DFT results

| crystal | case | method | remark | energetically favored charge state for a Fermi energy at the top of the bixbyite In₂O₃ valence band [e] | thermodynamically stable charge state q at E_F = E_c of bixbyite In₂O₃ [e] |
|---|---|---|---|---|---|
| oxygen interstitial (O_i) in the vicinity of the bixbyite In₂O₃(001)–amorphous Al₂O₃ interface | 2.7 Å into the amorphous Al2O3 from interface 2, bonded to 1 Al + 1 In + 1 O at charge +2, bonded to 3 Al at charge -2 | HSE06 | one site in one model; shallow levels aren't counted; its depth differs with its charge | 2 | 0.00 |